Calculated properties

compound  space group  case  method  remark  result
Al5W  P6322  Al on W's site  PBEsol + dilute-defect thermodynamics with r2SCAN vibrations  not checked against measurements  log₁₀ of the thermal-equilibrium defect concentration per lattice site at 400 °C at exact stoichiometry -10.4; log10 of the equilibrium defect concentration per lattice site at 400 °C with 0.2 at.% excess Al -2.7; log10 of the equilibrium defect concentration per lattice site at 400 °C with 0.2 at.% excess W -18.5
intermetallic Cu₃Al  Pmmn  Al substituting for Cu and paired with an Cu self-interstitial, lowest in energy among such arrangements found, b axis longer than a  RPBE + dilute-defect thermodynamics with r2SCAN vibrations  not checked against measurements  log₁₀ of the thermal-equilibrium defect concentration per lattice site at 400 °C at exact stoichiometry -18.3; log10 of the equilibrium defect concentration per lattice site at 400 °C with 0.2 at.% excess Al -18.1; log10 of the equilibrium defect concentration per lattice site at 400 °C with 0.2 at.% excess Cu -18.4
intermetallic Al₂Lu  Fd3̄m  lutetium monovacancy  PBEsol + dilute-defect thermodynamics with r2SCAN vibrations  the same calculation in r2SCAN missed its lab check on diffusion in compounds  log₁₀ of the thermal-equilibrium defect concentration per lattice site at 400 °C at exact stoichiometry -14.9; log10 of the equilibrium defect concentration per lattice site at 400 °C with 0.2 at.% excess Al -10.0; log10 of the equilibrium defect concentration per lattice site at 400 °C with 0.2 at.% excess Lu -19.8
Pd2Al3  P-3m1  Pd on Al's site, site of multiplicity 2 and symmetry 3m.  PBEsol + dilute-defect thermodynamics with r2SCAN vibrations  not checked against measurements  log₁₀ of the thermal-equilibrium defect concentration per lattice site at 400 °C at exact stoichiometry -16.1; log10 of the equilibrium defect concentration per lattice site at 400 °C with 0.2 at.% excess Al -17.1; log10 of the equilibrium defect concentration per lattice site at 400 °C with 0.2 at.% excess Pd -15.2